Computed values

At the transition-state theory on HSE06-D3(BJ)//r2SCAN+rVV10 with a ωB97M-V cluster correction level, the etch step (*O)3Si(OH) + HF(g) + HF(g) → (*O)3SiF + HF(g) + H2O(g) (HF replacing OH, with a second HF as the proton's relay) on amorphous SiO2 bearing 2.1 trimethylsiloxy groups and 2.1 OH groups per nm² (four-coordinate Si site, Si-O = 1.60/1.61/1.62/1.65 Å in the initial state, 1.62 Å bond dissociates, 1.45 nm² periodic cell) (remark: r2SCAN+rVV10 missed its lab check on barriers; one patch of a glass that a learned potential made; one site of one small amorphous model) shows a base-10 logarithm of the first-order rate constant in s⁻¹ for reaction of the adsorbed reactant at 25 °C of -3.9, a base-10 logarithm of the first-order rate constant in s⁻¹ for reaction of the adsorbed reactant at 250 °C of 3.1 and a base-10 logarithm of the first-order rate constant in s⁻¹ for reaction of the adsorbed reactant at 600 °C of 6.9.